Calculated properties

Q: What does rev-vdW-DF2//r2SCAN+rVV10 give for the reaction N(g) → N(surface) on W(110) + 4.7 N/nm² (adsorbed on the bare surface) (0.85 nm² cell) (remark: r2SCAN+rVV10 missed its lab check)?
A: The mean energy change of the reaction on going from zero to this coverage is -7.14 eV.

Q: What does HSE give for monoclinic (P21/c) HfO2 with Al on 12.5% of the cation sites and W on 6.25% of the cation sites (stress-free, one quasi-random Hf26Al4W2O64 cell) (remark: not checked against measurements)?
A: The min(a_pc, b_pc, c_pc) is 5.077 Å, the intermediate pseudocubic lattice parameter is 5.087 Å and the longest pseudocubic axis is 5.309 Å.

Q: What does rev-vdW-DF2 give for SiMe3(NMe2) adsorbed on Pt(111), with a quarter layer of O in fcc hollows (2×2) (coverage 0.94 per nm², intact) (remark: not checked against measurements)?
A: The adsorption energy, defined as E(adsorbate/surface) − E(surface) − E(free adsorbate) is -1.07 eV.

Task: estimate the r²SCAN result for an O monovacancy close to the am-SiO2/beta-Ga2O3(-201) heterointerface (1.2 Å into the β-Ga2O3 from interface 2, at a site bonded to 3 Ga + 1 Si) (remark: one site in one model; shallow levels aren't counted).
Answer: most stable charge state q with Fermi level at the valence-band maximum of β-Ga2O3 2 e and lowest-formation-energy charge state, E_F at CBM of β-Ga2O3 0.00 e

Task: estimate the r2SCAN+rVV10//rev-vdW-DF2 result for the reaction Cu(CH3N(CH3)CH2C(CH3)O)(dmap)* → Cu(dmap)* + CH3N(CH3)CH2C(CH3)O* on Al/Cu-terminated θ-CuAl2(101) (dmap: 1-dimethylamino-2-propoxide) (remark: the same calculation in rev-vdW-DF2 missed its lab check; a bond is so stretched that an adsorbate may be little more than its pieces).
Answer: E_a from the adsorbed reactant 0.26 eV

Q: What does r2SCAN with a full core hole give for an O atom (neighbours Ga at 1.85 Å (which has 4 O), Zn at 2.10 Å (4 O), Zn at 2.11 Å (4 O), In at 2.48 Å (6 O); 1.64 Å from the defect) at an O vacancy (charge +2; the missing O was bonded to 1 In, 1 Ga and 2 Zn; nearest metals Zn at 1.9 Å, Zn at 2.2 Å, Ga at 2.4 Å, In at 2.6 Å and Zn at 3.1 Å) in a-In–Ga–Zn–O with cation ratio In:Ga:Zn = 5:1:6 (1 eV broadening, energy scale calibrated to ZnO's measured peak) (remark: such values missed their lab check; a learned potential made the glass)?
A: The photon energy at which the O K-edge absorption cross section first reaches 0.25 Mb is 531.91 eV, the normalized first moment of the O K-edge XAS spectrum over 528–548 eV is 538.18 eV, the E_peak (O K-edge XAS, peak 1 of 3) is 533.6 eV, the energy position of oxygen K-edge XANES peak 2 of 3 is 535.9 eV and the energy of the 3rd of 3 absorption maxima at the oxygen K edge is 538.7 eV.

Q: What does r²SCAN give for an O atom (bonded to 1 In and 3 Zn; 3.05 Å from the defect) at an O vacancy (charge 0; the missing O was bonded to 2 In and 1 Zn; nearest metals In at 1.6 Å, Zn at 1.6 Å, In at 2.1 Å, Zn at 2.9 Å and Zn at 3.2 Å) in amorphous indium-zinc oxide (1:2 In:Zn) (remark: such values missed their lab check; a learned potential made the glass)?
A: The ¹⁷O quadrupolar coupling constant C_Q is -1.95 MHz and the quadrupolar asymmetry parameter η_Q is 0.81.

Task: estimate the DD-PBE0 on HSE06 geometries result for the N self-interstitial paired with the N self-interstitial (N(i)–N(i)) in wurtzite AlN (P6_3mc) (charge -1, spin 1/2, about C1 symmetry, nucleus: Al with 5 N at 1.93 to 2.04 Å, 2.04 Å from the atom with the most spin) (remark: the isotropic part lacks core polarization).
Answer: isotropic ²⁷Al HFCC -7.77 MHz and axial part b of the aluminum-27 hyperfine interaction (A∥ = A_iso + 2b) 3.80 MHz

Task: estimate the DD-r2SCAN result for a Mn atom occupying a Hf lattice site (MnHf) in HfSiO4 (I4_1/amd) (net spin 5 μB at charge +2 and 4 μB at charge +1) (remark: the spin is unsure; such values missed their lab check).
Answer: E(q = +1, R_eq of q = +2) − E(q = +1, R_eq of q = +1) 1.88 eV

Task: estimate the harmonic transition-state theory on optB88-vdW//rev-vdW-DF2 result for the dissociation of adsorbed CH3CH(CH3)OH into adsorbed CH3CH(CH2)OH and H on O-precovered Mo(110) (10.7 O atoms per nm²) (1.12 nm² cell) (remark: the same calculation in rev-vdW-DF2 missed its lab check on clean surfaces' barriers; the layer has a lower arrangement that the search missed; the barrier may be too high, as the path starts above the reactants' lowest state; any barrier to entering the layer is left out; may be too fast, as any rise to the separated fragments isn't counted).
Answer: log10 of the reactive sticking probability at 300 °C, assuming no blocking by the layer -5.5

Task: estimate the RPBE at r2SCAN's lattice result for a Mg atom occupying an Al lattice site paired with interstitial H (Mg(Al)–H(i)) in rhombohedral LaAlO3 (charge -2, C1 symmetry) (remark: may depend on the cell's size and k-points).
Answer: average distance between the defect H atom and 2 neighboring La atoms 2.002 Å

Task: estimate the rev-vdW-DF2 result for atomic I adsorbed on Ni/Si-terminated NiSi(111) precovered with 1.9 (EtCp) per nm² (1.54 nm² cell).
Answer: shortest I–Si bond length between adsorbate and surface 2.55 Å

Task: estimate the HSE result for a Sc atom occupying a Hf lattice site paired with a Ta atom occupying a Hf lattice site (ScHf–TaHf) in ordered Hf0.5Zr0.5O2 (Pc) (an ordered alloy, in its lowest form at each charge) (remark: not checked against measurements).
Answer: relaxation volume in charge state -1 with the Fermi level at the valence band maximum -0.8 Å3 and trace of the relaxation volume tensor for q = -1, E_F at the CBM -2.6 Å3

Task: estimate the GGA-PBEsol result for Mn substituting for Ru at the RuAl(110)/Ta-terminated WC-type TaN(0001) coincidence interface (one solute atom per 1.51 nm², matched at 6:10 surface cells, rotated by 24.7°, TaN strained by 1.6% and -0.5%) (remark: the same calculation in r2SCAN missed its lab check; an idealized interface, with no sites tried inside the TaN; the conductor would break within itself first).
Answer: free-surface minus interface segregation energy per solute atom (Rice-Wang, negative = embrittling), with the solute on the RuAl fracture surface -0.44 eV

Task: estimate the ωB97M-V/C-PCM//B3LYP-D4 result for the aqueous cleavage of the Si-O bond of Si(C(CH3)3)(CH3)2-OSiH3 (a cluster model of a silylated oxide or low-k film) by OH⁻ (3 further explicit waters, etchant at 1 mol/L, associative path) (remark: this method missed its lab check).
Answer: free energy of activation ΔG_act (25 °C, max. rise from reactants or any prior minimum) 87.6 kJ mol⁻¹ and log₁₀(k_TST/s⁻¹) per bond (25 °C, [etchant] = 1 M) -2.5

Task: estimate the DD-RSH-CAM result for Au on Y's site in YAG (Y3Al5O12) (Ia-3d).
Answer: spectral width of the emission at room temperature (h⁺ capture, initial q = -2) 0.73 eV

Q: What does r2SCAN+rVV10 give for the reaction SiH2Cl2(g) + H* → SiH2Cl* + HCl(g) (exchange with a surface group; the molecule's Si atom gives one of its own H atoms to the leaving group, and takes the surface's) at a surface Si atom on hydrogen-covered (11-20) surface of 4H-SiC (1.07 nm² cell)?
A: The length of the new Si-Si bond in the product is 2.37 Å and the post-reaction bond distance R(Si-H) of the newly formed bond is 1.48 Å.

Q: What does G0W0@ωB97X-D3(BJ)//ωB97X-D3(BJ) give for gaseous PCl2(OiPr) (name: dichloro(isopropoxy)phosphine)?
A: The IE of occupied level 13, numbered from the top with degenerate levels merged is 16.2 eV, the IE of occupied level 14, numbered from the top with degenerate levels merged is 17.0 eV and the IE of occupied level 15, numbered from the top with degenerate levels merged is 19.2 eV.

Task: estimate the r2SCAN with a full core hole result for an O atom (neighbours Ga at 1.80 Å (which has 4 O), Ga at 1.83 Å (4 O), Ga at 2.00 Å (5 O)) in amorphous indium-gallium oxide (1:5 In:Ga) (defect-free, quenched sample 7, 1 eV broadening, energy scale calibrated to ZnO's measured peak) (remark: not checked against measurements; a learned potential made the glass).
Answer: O K-edge σ_abs at peak 1 of 3 1.03 Mb, oxygen K-edge photoabsorption cross section at peak 2 of 3 0.85 Mb and O K-edge XAS peak height (absolute cross section, 3rd of 3 peaks) 0.41 Mb

Q: What does DD-PBE0 on HSE06 geometries give for Mo on Zn's site in wurtzite ZnO (P63mc) (charge +3, spin 1/2, about Cs symmetry, nucleus: O with 4 Zn at 1.94 to 1.98 Å, 4.02 Å from the atom with the most spin, mean of 2 alike) (remark: the sign means little, as η is near 1)?
A: The ¹⁷O quadrupolar coupling constant C_Q is -0.35 MHz.

Q: What does HSE06 on r2SCAN geometries give for an In atom (with a share of the trapped electrons; neighbours O at 2.13, 2.14 and 2.24 Å; nearest metal In at 2.78 Å; 1.3 Å from the defect) at an O vacancy with one H 2.3 Å away (charge -1; as H on metal; the missing O was bonded to 3 In; the metals nearest to the vacant site are In at 1.3 Å, In at 2.0 Å, In at 2.5 Å, In at 3.7 Å and In at 3.8 Å) in amorphous indium-gallium oxide (3:1 In:Ga) (remark: such values missed their lab check, which had only other elements; a learned potential made the glass; the structure isn't a minimum in HSE06; it may ionize in a larger cell; metals trap two of the electrons, and in HSE06 such forms are almost never as stable as charge +1)?
A: The ¹¹⁵In NQCC (C_Q) is 275 MHz and the quadrupolar asymmetry parameter η_Q is 0.65.

Q: What does r2SCAN+rVV10 on r2SCAN geometries give for the recoil ejection of HfCl from the surface of reconstructed bare monoclinic HfO2(001) with 2.8 nm⁻² of O sites then each taken by 2 Cl (kick along the outward normal to the group HfCl as a whole with ligands that it shared with its neighbours, which has 5 Hf-O, 1 Hf-Cl and 1 Cl-Hf bonds to the surface and whose Hf lies 3.62 Å below the highest atom, 1.06 nm² cell at 0 K) (remark: not checked against measurements)?
A: The frozen-geometry removal energy E_rem of neutral HfCl is 21.48 eV.

Task: estimate the r2SCAN+rVV10 result for the band of the bend of OH bonded to Hf and Si (mixed with the Hf-O stretch of OH bonded to Hf; the lower in wavenumber of 2 such; one mode per cell) at the reacting site after the step O-Hf(C5H5)(OH)2* + H2O → O-Hf(OH)3* + CpH (earlier: HfCp(NMe2)3 binds at O-H and loses NMe2 as HNMe2, then H2O replaces the grafted group's NMe2 with OH, releasing HNMe2 (twice)) on α-cristobalite SiO2(101) with 4.9 single silanols per nm² (1.6 nm² cell) (remark: not checked against measurements; the product may have lower forms; less sure, as it couples to atoms that were held).
Answer: infrared intensity per cell for polarization perpendicular to the surface 3.4 km/mol

Q: What does ωB97X-D3(BJ) give for the gas-phase protolysis GeH3NH2 + NH3 → GeH2(NH2)2 + H2?
A: The interatomic distance R(Ge-N) of the newly created bond in the first product is 1.83 Å, the Mayer bond order of the first product's new germanium–nitrogen bond is 1.08, the Hirshfeld stockholder charge on the first product's germanium atom is 0.40 e, the H–H bond distance (new bond, second product) is 0.76 Å and the Mayer bond index for the second product's new H-H bond is 1.00.